Computed values

Crystal  Theory  Remark  Result
P6$_3$/mmc C(0001) deposited on Fm$\bar{3}$m CrN(100)  r2SCAN+rVV10 with HSE06 band edges  this method failed a lab check: a barrier's change between two metals on one substrate  E$_c$ − E$_F$ at the interface 0.443 eV; E$_F$ − E$_v$ at the interface 1.18 eV
Pm$\bar{3}$m NbRh$_3$(110) deposited on Cc Cu$_2$GeS$_3$(010)  r2SCAN+rVV10 with HSE06 band edges  this method failed a lab check: a barrier's change between two metals on one substrate  E$_c$ − E$_F$ at the interface 0.466 eV; E$_F$ − E$_v$ at the interface 0.764 eV
Pt(111) on Y2SiO5(001) (X2 oxyorthosilicate structure)  r2SCAN+rVV10 with HSE06 band edges  -  E$_c$ − E$_F$ at the interface 4.09 eV
Fm$\bar{3}$m Al(111) deposited on I4/mmm Ba$_2$ZnN$_2$(110), fit 4  r2SCAN+rVV10 with HSE06 band edges  this method failed a lab check: a barrier's change between two metals on one substrate  E$_c$ − E$_F$ at the interface 0.00164 eV; E$_F$ − E$_v$ at the interface 1.18 eV
monolayer TiS3 on TiN(110)  r2SCAN+rVV10 with HSE06 band edges  the sheet didn't stay whole; this method failed a lab check: a barrier's change between two contacts, against spectra  E$_c$ − E$_F$ at the interface 0.200 eV; E$_F$ − E$_v$ at the interface 0.915 eV
Fm$\bar{3}$m Ir(111) deposited on Pn$\bar{3}$m SiC$_2$N$_4$(111)  r2SCAN+rVV10 with HSE06 band edges  this method failed a lab check: a barrier's change between two metals on one substrate  E$_c$ − E$_F$ at the interface 2.96 eV; E$_F$ − E$_v$ at the interface 2.60 eV
Fm$\bar{3}$m Ac(100) deposited on P$\bar{3}$m1 MgBe$_2$N$_2$(10$\bar{1}$1)  r2SCAN+rVV10 with HSE06 band edges  this method failed a lab check: a barrier's change between two metals on one substrate  E$_c$ − E$_F$ at the interface 2.73 eV; E$_F$ − E$_v$ at the interface 2.69 eV
Fm-3m Au(111) on P63mc CuI(0001)A  r2SCAN+rVV10 with HSE06 band edges  this method failed a lab check: a barrier's change between two metals on one substrate  E$_c$ − E$_F$ at the interface 1.96 eV; E$_F$ − E$_v$ at the interface 0.637 eV
In on InAlAs2(110)  r2SCAN with HSE06 band edges  this method failed a lab check: a barrier's change between two contacts on one III–V crystal; this method failed a lab check: a barrier's change between two nitrides or other such compounds on Si or Ge  E$_c$ − E$_F$ at the interface 0.703 eV; E$_F$ − E$_v$ at the interface 0.658 eV
Cmcm Hf3AlN(001) on F-43m CdS(110)  r2SCAN+rVV10 with HSE06 band edges  this method failed a lab check: a barrier's change between two metals on one substrate  E$_c$ − E$_F$ at the interface 0.0796 eV; E$_F$ − E$_v$ at the interface 2.03 eV
P4/nmm HfSiS(001) on Fm-3m HfO2(110), fit 2  r2SCAN+rVV10 with HSE06 band edges  this method failed a lab check: a barrier's change between two metals on one substrate  E$_c$ − E$_F$ at the interface 3.82 eV; E$_F$ − E$_v$ at the interface 1.61 eV
P6$_3$/mmc C(0001) deposited on F$\bar{4}$3m BeSe(110)  r2SCAN+rVV10 with HSE06 band edges  this method failed a lab check: a barrier's change between two metals on one substrate  E$_c$ − E$_F$ at the interface 1.25 eV; E$_F$ − E$_v$ at the interface 2.08 eV